Simulation summary

* an isolated pair of neutral La and W atoms, lowest electronic state found, head-on collision, by centre-of-mass energy: scalar-relativistic LDA (remark: not checked against measurements; lacks spin-orbit coupling, which matters here) distance of closest approach (at 1 eV) 1.790 Å, distance of closest approach (at 3 eV) 1.743 Å, distance of closest approach (at 10 eV) 1.632 Å, distance of closest approach (at 30 eV) 1.467 Å, distance of closest approach (at 100 eV) 1.232 Å
* rock-salt yttrium phosphide (space group Fm-3m), r2SCAN structure: LAK (remark: its Fermi surface is small, so slight doping could change this greatly) product ρλ of resistivity and mean free path (constant mean free path) 196 ×10⁻¹⁶ Ω m²
* the gas-phase oxidative addition MoCp(CO)(NO) + CH4 → MoH(CH3)Cp(CO)(NO): transition-state theory with Eckart tunneling on ωB97M-V//ωB97X-D3(BJ) (ωB97X-V for some structures) (remark: this method missed its lab check on rates; may be far slower at low pressure) log10 of the rate constant in cm³ molecule⁻¹ s⁻¹ (100 °C, high-pressure limit) -13.7, log10 of the rate constant in cm³ molecule⁻¹ s⁻¹ (200 °C, high-pressure limit) -13.5, log10 of the rate constant in cm³ molecule⁻¹ s⁻¹ (300 °C, high-pressure limit) -13.4, log10 of the rate constant in cm³ molecule⁻¹ s⁻¹ (400 °C, high-pressure limit) -13.3
* copper dialuminide (CuAl2) (space group I4/mcm), unsupported Ø 1.35 nm nanowire with [110] axial orientation, made, 84 atoms per repeat, as Al56Cu28: r2SCAN (remark: not checked against measurements) excess energy over the bulk crystal (0 K) 0.379 eV/atom, excess energy per nominal surface area (0 K) 1.42 J/m²
* Al (space group Fm-3m), Ga on Al's site at the intrinsic stacking fault on (111): PBEsol on r²SCAN geometries (remark: not checked against measurements) segregation energy (on the site nearest the fault plane, negative if bound) -0.031 eV
* gas-phase reaction Hf(N(CH3)2)3Cp + SiH3OH → Hf(N(CH3)2)3(OSiH3) + CpH, second reactant: a molecular model of a lone silanol, in its smallest model; surface modeled: silica: ωB97M-V//ωB97X-D3(BJ) (remark: not checked against measurements) reaction enthalpy at 298 K -13.0 kJ/mol, Gibbs energy of reaction at 100 °C and 1 bar -23.9 kJ/mol, Gibbs energy of reaction at 200 °C and 1 bar -25.5 kJ/mol, Gibbs energy of reaction at 300 °C and 1 bar -26.7 kJ/mol, Gibbs energy of reaction at 400 °C and 1 bar -27.6 kJ/mol
* TiN(111) slab capped by a complete O plane in place of the next N plane, with one O–H bond per three capping O atoms, C atom (bonded to 3 H and C; one of 3 alike) of intact adsorbed GaEt3, coverage 1.08 per nm²: r²SCAN ΔSCF on r²SCAN+rVV10 geometries (remark: its lab check passed, but had no case like this; an idealized termination; the hole is probably overscreened in this small cell) core-level C 1s binding energy (from the Fermi level, calibrated to one measured line) 284.96 eV
* α-PbO2-type TiO2 with 2 Y for Ti and 1 Mo for Ti in 8 formula units, lowest arrangement found, stress-free: r²SCAN+rVV10 (remark: this method missed its lab check; the α-PbO2-type cell is partly reconstructed; these methods wrongly put other TiO2 phases below rutile; the α-PbO2-type cell's phonons weren't tested) energy relative to the rutile phase -203.0 meV per formula unit
* reaction Rh(cyclo[CH2CH2CHCHCH2CHCHCH])(Cp)* → Rh(Cp)* + cyclo[CH2CH2CHCHCH2CHCHCH]* on Rh(211): harmonic transition-state theory on rev-vdW-DF2 (remark: this method missed its lab check on barriers; the barrier may be far too high, as the path may not begin at the reactant's lowest pose) log10 of the forward rate constant in s⁻¹ (200 °C) 4.5, log10 of the forward rate constant in s⁻¹ (300 °C) 6.1, log10 of the forward rate constant in s⁻¹ (400 °C) 7.3, log10 of the backward rate constant in s⁻¹ (300 °C, per site at unit coverages) -0.6
* quartz (silica) (space group P3_221), Au incorporated on the Si sublattice (Au(Si)), charge +1, spin 1, about C1 symmetry, nucleus: Si with 4 O at 1.60 to 1.67 Å, 3.2 Å from the atom with the most spin, mean of 2 alike: HSE06 net spin on the atom (in its Voronoi cell) -0.005 electrons, net s spin on the atom (in its PAW sphere) -0.002 electrons, net p spin on the atom (in its PAW sphere) -0.005 electrons
* Si(100)(2×1) with two H atoms per dimer (one on each Si), etch step F2(g) → F (on a further Si and a further Si) + F (on the site's neighbour Si), with the surface's Si-Si parted (the first reaction of F2 near the Si-Si back bond of (*Si)2(*SiH)SiH; biaxially strained by +2%), 1.23 nm² cell: HSE06-D3(BJ)//r²SCAN+rVV10 (remark: not checked against measurements) reaction energy (from the separated reactants to the product) -5.48 eV
* m-zirconia, Co incorporated on the Zr sublattice (Co(Zr)), net spin 5 μB at charge 0 and 4 μB at charge -1: r2SCAN (remark: the spin is unsure; such values missed their lab check) relaxation energy (charge 0, from the geometry of charge -1) 0.62 eV, Huang Rhys factor (charge 0, from the geometry of charge -1) 13, effective phonon energy (charge 0, along the 0/-1 configuration coordinate) 37 meV, relaxation energy (charge -1, from the geometry of charge 0) 0.67 eV, Huang Rhys factor (charge -1, from the geometry of charge 0) 14, effective phonon energy (charge -1, along the 0/-1 configuration coordinate) 37 meV
* O_i near the a-HfO2/a-SiO2 interface, 1.8 Å into the amorphous HfO2 from interface 2, bonded to 4 Hf at charge +2, bonded to 2 Hf + 1 Si at charge -2: HISS (remark: one site in one model; includes a wider rearrangement of the stack; the defect moves or rebonds away from this site; not converged with the cell's size; its depth differs with its charge; the same calculation in HSE06 missed its lab check) transition level above valence band of amorphous HfO2 (0/-2) 2.10 eV
* gas-phase reaction C2H4 → CH2CH + H: rev-vdW-DF2//PBE0-D3(BJ) reaction enthalpy at 298 K 456.1 kJ/mol
* gaseous gallium trifluoride (GaF3), Ga atom (bonded to 3 F), isolated molecule: PBEsol ΔSCF on r²SCAN+rVV10 geometries (remark: its lab check passed, but lacked some of these elements) core-level Ga 2p3/2 binding-energy shift (relative to Ga bonded to 3 C in gaseous GaMe3) 3.82 eV
* aqueous [Ce(C10H12N2O8)(H2O)2]⁻, distorted dodecahedral, doublet, ligand bound by 2 amine N and 4 carboxyl O; ligand, in any protonation state: ethylenediaminetetraacetate: B3LYP-D4/C-PCM with no outer waters O-H bond length of the most positive H 0.971 Å, zero-point energy 741.8 kJ/mol, coordination number of Ce 8
* wz-AlN with O impurities on 6.25% of anion lattice sites, compensated by vacancies on 2.08% of cation lattice sites, (0001) film at -3% biaxial strain, Al47N45O3 cell, single domain: LDA (remark: the same calculation in r2SCAN+rVV10 missed its lab check) piezoelectric constant d33,f of a clamped film (along its normal) 2.52 pm/V
* uncovered (110) face of tungsten, surface W atom (bonded to 10 W, and to C and F of the adsorbate; 0.2 Å above the adsorbate-free surface's top heavy atom; one of 2 alike) beside reacted hexafluorobutadiene (split into 3 × F (on W) and C4F3 (on W)), coverage 0.88 per nm²: PBEsol ΔSCF on r²SCAN+rVV10 geometries (remark: its lab check passed, but had no case like this; other products may be lower) core-level W 4f7/2 binding energy (from the Fermi level, calibrated to one measured line) 31.48 eV, core-level W 4f7/2 binding-energy shift (relative to the substrate's own line) 0.09 eV
* low-density amorphous InGaZnO4 (5.53 g/cm³), O atom (bonded to 3 In and 1 Zn; 2.97 Å from the defect) at an O vacancy (charge 0; the missing O was bonded to 1 In, 1 Ga and 1 Zn; nearest metals Ga at 1.6 Å, In at 1.8 Å, Zn at 1.9 Å, Zn at 3.1 Å and Zn at 3.1 Å): HSE06 on r²SCAN geometries (remark: such values missed their lab check; a learned potential made the glass; includes a lasting rearrangement of the glass) quadrupole coupling C_Q of ¹⁷O 3.06 MHz
* near-interface Ge dangling bond backed by three Ge, GeO2 on Ge(001), 0.9 Å into the Ge from interface 1, total charge 0, reaction: Ge• + H2 → Ge-H + H: RPBE + transition-state theory with a kT/h prefactor (remark: one path at one site in one model; not checked against measurements) log10 of the zero-point-corrected forward rate per second (at 125 °C) -7.1, log10 of the zero-point-corrected forward rate per second (at 400 °C) 1.3
* two-atom system of uncharged Sc and Xe in free space, lowest electronic state found, relative to the separate atoms: scalar-relativistic PBE0 (remark: not checked against measurements) interaction energy (3.25 Å apart) 0.190 eV, interaction energy (3.5 Å apart) 0.104 eV, interaction energy (3.75 Å apart) 0.052 eV
* 4H-silver (space group P6_3/mmc), r2SCAN structure: PBEsol mean Fermi velocity 13.9 ×10⁵ m/s
* gas-phase reaction InF3(PMe3) → InF3 + PMe3: a collision-limit estimate on PBE0-D3(BJ) (remark: not checked against measurements) log10 of an upper bound on the high-pressure rate constant in s⁻¹ (200 °C) -0.8, log10 of an upper bound on the high-pressure rate constant in s⁻¹ (300 °C) 2.4, log10 of an upper bound on the high-pressure rate constant in s⁻¹ (400 °C) 4.6
* alpha-molybdenum disilicide (space group I4/mmm): TASK (remark: not checked against measurements) Fermi surface area summed over both spins 5.00 Å⁻², mean Fermi velocity 6.84 ×10⁵ m/s, density of states at the Fermi level 0.0619 states/(eV atom)